Calculated properties

Formula, System, Functional, Remark, Result
Cu2O(100) with 5.6 bridging OH per nm² (a model of copper's native oxide), "reaction Ru(cymene)(chd) → C16H21Ru* + H* (by C-H scission, and then H2O leaves to the gas, taking the surface's OH with it; Ru(cymene)(chd) = (1,3-cyclohexadiene)(p-cymene)ruthenium), 1.43 nm² cell, gas at 10 Pa", transition-state theory on r2SCAN+rVV10, this method missed its lab check on sticking probabilities; a lower path may exist; crowded by its periodic images, Arrhenius activation energy of the reaction from the adsorbed state (250 °C) 1.41 eV; log10 of the prefactor of the reaction from the adsorbed state in s⁻¹ (250 °C) 12.5; log10 of the rate constant of the reaction from the adsorbed state in s⁻¹ (250 °C) -1.1
"bare cubic TaN(100), distorted", "reaction [C4H9O3P]H* + HfCl4 → [C4H9O3P]HfCl3* + HCl at a full inhibitor layer of butylphosphonic acid (bound by BuPO3H2 → PC4H10O3* + ½ H2; 5.2 per nm²), 1.54 nm² cell, gas at 10 Pa", transition-state theory on r2SCAN+rVV10, "not checked against measurements; a higher saddle may lie on the way; from a constrained structure, not a true saddle; the ideal slab's distortion is peculiar to this cell; with estimated vibrations", Arrhenius activation energy of the reaction from the adsorbed state (250 °C) 2.49 eV; log10 of the prefactor of the reaction from the adsorbed state in s⁻¹ (250 °C) 11.6; log10 of the rate constant of the reaction from the adsorbed state in s⁻¹ (250 °C) -12.4; log10 of the reaction probability per collision (250 °C) -24.9
β-Si3N4(0001) with 6.0 Cl and 6.0 NH per nm², "reaction HfCl4 → HfCl4 (which only trades Cl with the surface, and is left with no bond to it), 1.50 nm² cell, gas at 10 Pa", transition-state theory on optB88-vdW//r2SCAN+rVV10, r2SCAN+rVV10 missed its lab check on sticking probabilities, "Arrhenius activation energy of the reaction from the adsorbed state (250 °C) 1.57 eV; log10 of the rate constant of the reaction from the adsorbed state in s⁻¹ (250 °C) -3.3; log10 of the forward rate per site in s⁻¹, ignoring the reverse reaction (250 °C) -12.1"
clean (001) surface of C54-TiSi2, "reaction HfCp(OMe)3 → C8H13HfO3* + H* (by C-H scission; HfCp(OMe)3 = (cyclopentadienyl)trimethoxohafnium), at a gas pressure of 10 Pa, in a 1.57 nm² simulation cell", transition-state theory on r2SCAN+rVV10, this method missed its lab check on sticking probabilities; other bonds change too; the slab has a lower form, Arrhenius activation energy of the reaction from the adsorbed state (250 °C) 0.84 eV; log10 of the prefactor of the reaction from the adsorbed state in s⁻¹ (250 °C) 13.2; log10 of the rate constant of the reaction from the adsorbed state in s⁻¹ (250 °C) 5.1; log10 of the reverse rate constant in s⁻¹ (250 °C) 7.3; log10 of the reaction probability per collision (250 °C) 0.0
amorphous HfO2 with 6.7 OH per 100 Å² of surface, "reaction C8H17S* + H2O → OctSH + OH* at a full inhibitor layer of 1-octanethiol (bound by OctSH + OH* → C8H17S* + H2O; 4.2 per nm²), at a gas pressure of 10 Pa, in a 1.19 nm² simulation cell", transition-state theory on r2SCAN+rVV10, this method missed its lab check on layers' densities and losses; one patch of a glass that a learned potential made, Arrhenius activation energy of the reaction from the adsorbed state (250 °C) 0.73 eV; log10 of the prefactor of the reaction from the adsorbed state in s⁻¹ (250 °C) 12.6; log10 of the rate constant of the reaction from the adsorbed state in s⁻¹ (250 °C) 5.6; log10 of the reverse rate constant in s⁻¹ (250 °C) 2.1; Arrhenius activation energy of desorption of the gaseous product (250 °C) 1.60 eV; log10 of the prefactor of desorption of the gaseous product in s⁻¹ (250 °C) 20.4
clean Cu(111), "reaction TiBr4 → TiBr3* + Br* at a full inhibitor layer of butanethiol (bound by BuSH → C4H9S* + ½ H2; 6.1 per nm²), at a gas pressure of 10 Pa, in a 1.48 nm² simulation cell", transition-state theory on r2SCAN+rVV10, "not checked against measurements; an inhibitor lifts off the surface, over an unknown barrier; from a constrained structure, not a true saddle; includes a rearrangement of the surface; the inhibitors move aside, over an unknown barrier; the top may be a constrained point on the way into the layer; with estimated vibrations", Arrhenius activation energy of the reaction from the adsorbed state (400 °C) 1.96 eV; log10 of the prefactor of the reaction from the adsorbed state in s⁻¹ (400 °C) 12.2; log10 of the rate constant of the reaction from the adsorbed state in s⁻¹ (400 °C) -2.5; log10 of the reaction probability per collision (400 °C) -16.1
fluorine-functionalized amorphous Al2O3 at a coverage of 7.2 F/nm², "reaction RuCp2 → Ru(C5H5)* + C5H5* (RuCp2 = bis(cyclopentadienyl)ruthenium), at a gas pressure of 10 Pa, in a 1.11 nm² simulation cell", transition-state theory on ωB97M-V//r2SCAN+rVV10, r2SCAN+rVV10 missed its lab check on sticking probabilities; a lower path may exist; a structure isn't fully relaxed; one patch of a glass that a learned potential made; the slab has a lower form, "Arrhenius activation energy of the reaction from the adsorbed state (250 °C) 3.24 eV; log10 of the rate constant of the reaction from the adsorbed state in s⁻¹ (250 °C) -18.9; log10 of the reverse rate constant in s⁻¹ (250 °C) 7.9; log10 of the forward rate per site in s⁻¹, ignoring the reverse reaction (250 °C) -22.3"
clean W(110), "reaction Hf(NMe2)4 → C8H23HfN4* + H* (by C-H scission; Hf(NMe2)4 = tetrakis(dimethylamido)hafnium) at a full inhibitor layer of (tert-butyl)(dimethylamino)dimethylsilane (bound by SiMe2(tBu)(NMe2) → SiC8H20N* + ½ H2; 2.0 per nm²), at a gas pressure of 10 Pa, in a 1.48 nm² simulation cell", transition-state theory on optB88-vdW//r2SCAN+rVV10, "not checked against measurements; the inhibitors move aside, over an unknown barrier; with estimated vibrations", Arrhenius activation energy of the reaction from the adsorbed state (250 °C) 2.45 eV; log10 of the rate constant of the reaction from the adsorbed state in s⁻¹ (250 °C) -15.1; log10 of the reaction probability per collision (250 °C) -26.1